Simulation summary

Compound & System & Functional & Remark & Largest depth attained by Xe along the inward normal from the uppermost host atom (negative above it) [Å] & Distance of closest approach between the projectile and any F atom [Å] & Distance of closest approach between the projectile and any Hf atom [Å] & Distance of closest approach between the projectile and any O atom [Å] & max. recoil KE of any O slab atom [eV] & max. recoil KE of any Hf slab atom [eV] \\
\hline
fluorinated monoclinic HfO2(-111) at a coverage of 18.3 F nm⁻² & one impact of a neutral 50 eV Xe atom, 0° incidence, line of flight 1.14 Å from F located 1.0 Å above the top and 1.30 Å from Hf located 0.5 Å under the top, surface temperature 0 K & r²SCAN molecular dynamics & one trajectory, not a mean & 0.10 & 1.93 & 1.97 & 2.28 & 1.17 & 9.34 \\